First-principles data

* monoclinic (P21/c) ZrO2 with La on 12.5% of the cation sites and compensating vacancies on 3.12% of the O sites, with the dopants clustered on neighbouring sites, stress-free, Zr28La4O62 cell: DFT-PBEsol (remark: not checked against measurements; a more distorted form of the stress-free monoclinic phase is lower) smallest pseudocubic lattice constant 5.196 Å, intermediate pseudocubic lattice constant 5.238 Å, longest pseudocubic lattice parameter 5.375 Å
* polar Pca2₁ ZrO2 containing Ca on 3.12% of cation sites together with compensating O-site vacancies on 1.56% of O sites, coherent with the (111) plane of the polar phase at -2% biaxial strain, in its own most stable orientation, one SQS supercell (Zr31CaO63): DFT (LDA) (remark: not checked against measurements) smallest pseudocubic lattice constant 4.990 Å, intermediate pseudocubic lattice constant 5.021 Å, longest pseudocubic lattice parameter 5.171 Å
* monoclinic (P21/c) ZrO2 with Si on 6.25% of the cation sites, clamped to the polar phase's (111) plane at +2% biaxial strain, in its own lowest orientation, one quasi-random Zr30Si2O64 cell: DFT (LDA) (remark: not checked against measurements) smallest pseudocubic lattice constant 4.924 Å, intermediate pseudocubic lattice constant 5.112 Å, longest pseudocubic lattice parameter 5.246 Å
* antipolar HfO2, orthorhombic, SG 61 (Pbca), εxx = εyy = -2% referred to the polar phase's (011) plane, this phase's own lowest-energy orientation: DFT-r2SCAN (remark: not checked against measurements) smallest pseudocubic lattice constant 5.007 Å, intermediate pseudocubic lattice constant 5.051 Å, longest pseudocubic lattice parameter 5.142 Å
* monoclinic (P21/c) ZrO2 with Ba on 3.12% of the cation sites and compensating vacancies on 1.56% of the O sites, clamped to the polar phase's (001) plane at +1% biaxial strain, in its own lowest orientation, one quasi-random Zr31BaO63 cell: DFT-r2SCAN (remark: not checked against measurements) smallest pseudocubic lattice constant 5.125 Å, intermediate pseudocubic lattice constant 5.284 Å, longest pseudocubic lattice parameter 5.361 Å
* Sn-doped orthorhombic Pbcn Hf0.5Zr0.5O2 with 37.5% of cation sites doped, unstressed, disorder represented by a single Sn12Hf10Zr10O64 quasirandom cell: r2SCAN+rVV10 (remark: not checked against measurements) smallest pseudocubic lattice constant 4.888 Å, intermediate pseudocubic lattice constant 5.203 Å, longest pseudocubic lattice parameter 5.696 Å
* Sc-doped monoclinic HfO2 (P21/c) with Sc on 6.25% of cation sites and charge-compensating vacancies on 1.56% of O sites, coherent with the (001) plane of the polar phase at -1% biaxial strain, in its own most stable orientation, one SQS supercell (Hf30Sc2O63): DFT (LDA) (remark: not checked against measurements) smallest pseudocubic lattice constant 4.927 Å, intermediate pseudocubic lattice constant 5.123 Å, longest pseudocubic lattice parameter 5.255 Å
* monoclinic Hf0.5Zr0.5O2 (P21/c) alloyed with Ca and Nb at 6.25% and 12.5% of the metal sites, respectively, unstressed, disorder represented by a single Hf13Zr13Nb4Ca2O64 quasirandom cell: DFT (LDA) (remark: not checked against measurements) smallest pseudocubic lattice constant 5.063 Å, intermediate pseudocubic lattice constant 5.159 Å, longest pseudocubic lattice parameter 5.218 Å
* tetragonal (P42/nmc) Hf0.5Zr0.5O2 with Gd on 6.25% of the cation sites and compensating vacancies on 1.56% of the O sites, clamped to the polar phase's (001) plane at -2% biaxial strain, in its own lowest orientation, one quasi-random Hf15Zr15Gd2O63 cell: DFT-r2SCAN (remark: not checked against measurements; the tetragonal cell has distorted in this method) smallest pseudocubic lattice constant 4.969 Å, intermediate pseudocubic lattice constant 5.178 Å, longest pseudocubic lattice parameter 5.240 Å
* monoclinic (P21/c) HfO2 with Al on 12.5% of the cation sites, Ge on 6.25% of the cation sites and compensating vacancies on 3.12% of the O sites, stress-free, one quasi-random Hf26Al4Ge2O62 cell: r2SCAN+rVV10 (remark: not checked against measurements) smallest pseudocubic lattice constant 5.064 Å, intermediate pseudocubic lattice constant 5.081 Å, longest pseudocubic lattice parameter 5.259 Å
* antipolar o-HfO2 (Pbca) with C substituted at 12.5% of the cation sites, unstressed, disorder represented by a single Hf28C4O64 quasirandom cell: DFT-PBEsol (remark: not checked against measurements) smallest pseudocubic lattice constant 5.029 Å, intermediate pseudocubic lattice constant 5.062 Å, longest pseudocubic lattice parameter 5.223 Å
* Sb-doped monoclinic Hf0.5Zr0.5O2 (P21/c) with Sb on 6.25% of cation sites and charge-compensating vacancies on 1.56% of O sites, unstressed, disorder represented by a single Hf15Zr15Sb2O63 quasirandom cell: DFT-HSE06 (remark: not checked against measurements) smallest pseudocubic lattice constant 5.151 Å, intermediate pseudocubic lattice constant 5.213 Å, longest pseudocubic lattice parameter 5.326 Å
* Hf0.5Zr0.5O2, tetragonal, S.G. P42/nmc, cation sites 6.25% Al and 6.25% Ta, coherent with the (001) plane of the polar phase at +2% biaxial strain, in its own most stable orientation, one SQS supercell (Hf14Zr14Al2Ta2O64): DFT (LDA) (remark: not checked against measurements; the tetragonal cell is distorted, and is tetragonal only on average) smallest pseudocubic lattice constant 4.966 Å, intermediate pseudocubic lattice constant 5.058 Å, longest pseudocubic lattice parameter 5.297 Å
* ZrO2 in the monoclinic P21/c structure, Sn content 3.12% of cation sites, uncompensated oxygen-vacancy content 1.56% of oxygen sites, unstressed, disorder represented by a single Zr31SnO63 quasirandom cell: DFT-PBEsol (remark: not checked against measurements) smallest pseudocubic lattice constant 5.115 Å, intermediate pseudocubic lattice constant 5.223 Å, longest pseudocubic lattice parameter 5.290 Å
* Hf0.5Zr0.5O2 in the antipolar Pbca structure, dual-substituted on the cation sublattice with 12.5% Al and 12.5% Ta, unstressed, disorder represented by a single Hf12Zr12Al4Ta4O64 quasirandom cell: DFT-r2SCAN (remark: not checked against measurements) smallest pseudocubic lattice constant 4.956 Å, intermediate pseudocubic lattice constant 5.035 Å, longest pseudocubic lattice parameter 5.190 Å
* niobium-doped monoclinic Hf0.5Zr0.5O2, S.G. P21/c, cation-site fractions 12.5% Nb and 3.12% compensating vacancies, unstressed, disorder represented by a single Zr14Hf13Nb4O64 quasirandom cell: DFT-PBEsol (remark: not checked against measurements) smallest pseudocubic lattice constant 5.094 Å, intermediate pseudocubic lattice constant 5.182 Å, longest pseudocubic lattice parameter 5.263 Å
* La-doped monoclinic Hf0.75Zr0.25O2 (P21/c) with La on 6.25% of cation sites and charge-compensating vacancies on 1.56% of O sites, unstressed, disorder represented by a single Hf23Zr7La2O63 quasirandom cell: r2SCAN+rVV10 (remark: not checked against measurements) smallest pseudocubic lattice constant 5.118 Å, intermediate pseudocubic lattice constant 5.238 Å, longest pseudocubic lattice parameter 5.274 Å
* HfO2 in the orthorhombic Pbcn structure with 3.12% Sr on the cation sublattice and 1.56% charge-compensating vacancies on the O sublattice, coherent with the (001) plane of the polar phase at -2% biaxial strain, in its own most stable orientation, one SQS supercell (Hf31SrO63): DFT-PBEsol (remark: not checked against measurements) smallest pseudocubic lattice constant 4.922 Å, intermediate pseudocubic lattice constant 5.135 Å, longest pseudocubic lattice parameter 5.693 Å
* monoclinic (P21/c) ZrO2 with Ge on 3.12% of the cation sites and uncompensated vacancies on 3.12% of the O sites, stress-free, one quasi-random Zr31GeO62 cell: DFT-HSE06 (remark: not checked against measurements) smallest pseudocubic lattice constant 5.144 Å, intermediate pseudocubic lattice constant 5.196 Å, longest pseudocubic lattice parameter 5.328 Å
* polar orthorhombic (Pca21) Hf0.5Zr0.5O2 with Ce on 6.25% of the cation sites, coherent with the (001) plane of the polar phase at 0% biaxial strain, in its own most stable orientation, one SQS supercell (Hf15Zr15Ce2O64): DFT-r2SCAN (remark: not checked against measurements) smallest pseudocubic lattice constant 5.078 Å, intermediate pseudocubic lattice constant 5.107 Å, longest pseudocubic lattice parameter 5.286 Å
* P42/nmc tetragonal HfO2:(V,N), V on 6.25% of cation sites, N on 3.12% of anion sites, unstressed, disorder represented by a single Hf30V2O62N2 quasirandom cell: DFT-PBEsol (remark: not checked against measurements) smallest pseudocubic lattice constant 5.043 Å, intermediate pseudocubic lattice constant 5.044 Å, longest pseudocubic lattice parameter 5.182 Å
* monoclinic (P21/c) HfO2 with Te on 3.12% of the cation sites, stress-free, one quasi-random Hf31TeO64 cell: DFT-r2SCAN (remark: not checked against measurements) smallest pseudocubic lattice constant 5.125 Å, intermediate pseudocubic lattice constant 5.184 Å, longest pseudocubic lattice parameter 5.311 Å
* antipolar o-ZrO2 (Pbca) with 6.25% Sc cation substitution compensated by 1.56% vacancies on the O sublattice, coherent with the (001) plane of the polar phase at -3% biaxial strain, in its own most stable orientation, one SQS supercell (Zr30Sc2O63): DFT-r2SCAN (remark: not checked against measurements) smallest pseudocubic lattice constant 4.919 Å, intermediate pseudocubic lattice constant 5.118 Å, longest pseudocubic lattice parameter 5.311 Å
* HfO2, tetragonal, S.G. P42/nmc, cation sites 6.25% La and 3.12% Mo, unstressed, disorder represented by a single Hf29La2MoO64 quasirandom cell: DFT-PBEsol (remark: not checked against measurements; the tetragonal cell is distorted, and is tetragonal only on average) smallest pseudocubic lattice constant 5.099 Å, intermediate pseudocubic lattice constant 5.108 Å, longest pseudocubic lattice parameter 5.176 Å